| Formula | Case | Theory | Remark | Overall reaction energy ΔE (isolated reactants → isolated products) [eV] | pre-desorption reaction energy E_rxn (vs. separated reactants) [eV] |
|---|---|---|---|---|---|
| AlN(10-10), with one NH2 on each top Al and one H on each top N | reaction NH2* + H2O2 → OOH* + NH3 (surface group's replacement), 0.93 nm² cell | r2SCAN+rVV10 | not checked against measurements; other bonds change too | -0.82 | -0.15 |